DFT results

r²SCAN+rVV10 run on Si(100)-(2×1), with one Cl on each dimer atom, etch step Cl2(g) → Cl (held as an anion, near the surface but with no covalent bond to it) + Cl (on the site's neighbour Si and the site's own Si), with the surface's Si-Si (the named bond) parted (the first reaction of Cl2 near the Si-Si back bond of (*Ge)(*Si)SiCl2; once the site has reacted with 1 Cl2; Ge in place of one of the site's Si neighbours), 1.18 nm² cell (remark: includes the strain of a crowded layer) finished: scissile Cl–Cl bond length in the transition-state geometry = 2.08 Å